Hf2W (C2/m) by PBEsol → average distance from the Hf site to its 14 nearest neighbors 3.157 Å
NbHf (P2₁/m, No. 11) by r2SCAN → average distance from the Hf site to its 14 nearest neighbors 3.177 Å
HfAg2In (P2/m) by PBEsol → average distance from the Hf site to its 14 nearest neighbors 3.080 Å